Calculated properties

compound & space group & case & functional & remark & result \\
\hline
CaLaSb2 & R-3m & (11-26) surface & r²SCAN & - & work function Φ 2.82 eV \\
monoclinic Li7MgGa3Al4O15 & C2/m, #12 & neutral Ga-site vacancy (VGa) & r²SCAN & - & ΔM_tot per vacancy 2.99 Bohr magnetons \\
rhombohedral Mg5TeSe3S & R3m, #160 & - & HSE06+D3 & - & formation energy -1.41 eV per atom \\
La23RuO24(O2)12 & Pm & (010) surface & r²SCAN & perhaps lowered by a distortion & surface energy 0.94 J m⁻² \\